{"compound": "zinc blende SiGe", "system": "B interstitial defect, an ordered alloy, charge 0, spin 1/2, about Cs symmetry, nucleus: Si with 4 Ge at 2.40 to 2.46 Å, 5.85 Å from the atom with the most spin", "method": "DD-PBE0 on HSE06 geometries", "remark": "this charge is never the stable one; the isotropic part lacks core polarization", "A_iso(²⁹Si) [MHz]": -56.2, "anisotropic HF interaction constant b for ²⁹Si (defined by A∥ = a + 2b) [MHz]": -3.99}
{"compound": "polar orthorhombic (Pca21) Hf0.25Zr0.75O2 with Y on 12.5% of the cation sites and compensating vacancies on 3.12% of the O sites", "system": "stress-free, one quasi-random Zr21Hf7Y4O62 cell", "method": "r2SCAN+rVV10", "remark": "not checked against measurements; a more distorted form of the stress-free polar phase is lower", "ε∞ (mean)": 4.81}
{"compound": "the reaction TiHF3* + H* → TiF3* + H2* on Al-terminated γ-TiAl(110)", "method": "harmonic transition-state theory on RPBE//rev-vdW-DF2", "remark": "the saddle is only one stage's, and another may be higher; DFT didn't follow the whole path", "log10(kf/s⁻¹) at 200 °C, per site at unit coverages": 0.5, "log10(kf/s⁻¹) at 300 °C, per site at unit coverages": 2.8, "log10(kf/s⁻¹) at 400 °C, per site at unit coverages": 4.4}
{"compound": "gaseous AlMe(NEtMe)", "system": "name: (ethylmethylamido)(methyl)aluminium", "method": "r2SCAN-D4//ωB97X-D3(BJ)", "remark": "not checked against measurements", "first vertical ionization energy [eV]": 7.17, "adiabatic IP [eV]": 5.96, "vertical electron affinity [eV]": 0.52, "adiabatic electron affinity [eV]": 0.85, "vertical detachment energy of the anion [eV]": 1.09}
{"compound": "gaseous OsMe⁻", "system": "triplet, anion of: methylosmium", "method": "B2GP-PLYP-D3(BJ)//ωB97X-D3(BJ)", "remark": "the singlet is spin-contaminated, so the true gap is probably about twice this; a ground state's spin is unsure; spin-contaminated", "Eel(S = 0) − Eel(S = 1) [eV]": 0.36}
{"compound": "gaseous CuCp(py)", "system": "name: (cyclopentadienyl)(pyridine)copper", "method": "PBE0-D3(BJ)//ωB97X-D3(BJ)", "remark": "not checked against measurements; the double hybrid and the other functionals disagree", "first vertical ionization energy [eV]": 6.51, "adiabatic IP [eV]": 6.42}
{"compound": "hydroxylated monoclinic ZrO2(-111), with 4.5 bridging OH per nm²", "system": "MoO2Cl2 adsorbed on a full inhibitor layer of butylphosphonic acid (bound by BuPO3H2 + OH* → PC4H10O3* + H2O; 4.5 per nm²), 1.33 nm² cell", "method": "r2SCAN+rVV10", "remark": "the reference layer relaxed to a lower form", "minimum Mo(molecule)–H(inhibitor) distance [angstrom]": 2.99, "Mo height of the precursor above the pristine layer's top heavy atom [angstrom]": 0.2, "sum of the Bader net atomic charges over the adsorbed molecule [e]": -0.01}
{"compound": "gaseous aniline", "system": "C atom (bonded to N and 2 C), molecule in vacuo", "method": "HSE06 ΔSCF on r2SCAN+rVV10 geometries", "binding energy Eb of the carbon 1s level with respect to the vacuum level on a scale anchored to one measured peak [eV]": 291.41, "ΔEB(C 1s) relative to C bound to 4 H in CH4(g) [eV]": 0.57}
{"compound": "gas-phase insertion Al(CH3CH(CH3)O)(CH3)2 + SiCl2 → Al(CH3CH(CH3)O)(SiCl2CH3)(CH3)", "method": "PW6B95-D3(BJ)//ωB97X-D3(BJ)", "ΔH of reaction at 298 K [kJ mol⁻¹]": -155.1}
{"compound": "V_O+H+F near the interface of amorphous Al2O3 on amorphous InGaZnO4", "system": "depth in a-InGaZnO4 = 2.4 Å, relative to interface 1", "method": "HISS", "remark": "one site in one model; shallow levels aren't counted", "stable charge state across the a-InGaZnO4 band gap [e]": 2}
{"compound": "wz-AlN with a cation-site Dy concentration of 8.33%", "system": "fully relaxed, single Al44Dy4N48 SQS, single domain", "method": "HSE", "remark": "not checked against measurements", "piezoelectric coefficient e33 [C m⁻²]": 1.68, "piezoelectric coefficient e31 [C m⁻²]": -0.65, "piezoelectric coefficient e15 [C m⁻²]": -0.33, "effective piezoelectric stress coefficient e31,f of a clamped film [C m⁻²]": -1.25}
{"compound": "amorphous Al2O3 with a surface fluorine density of 7.2 nm⁻²", "system": "surface Al atom (bonded to 2 F and O, and to C of the adsorbate; level with the adsorbate-free surface's top heavy atom) beside reacted InMe3 (split into C2H6In (on F) and CH3 (on Al)), areal coverage of 0.90 per square nanometer", "method": "PBEsol ΔSCF on r2SCAN+rVV10 geometries", "remark": "its lab check passed, but had no case like this; one small patch, and a learned potential made the glass; the surface is metastable, as it has a lower form; other products may be lower", "ΔBE(Al 2p3/2) vs. the substrate peak [eV]": 0.05}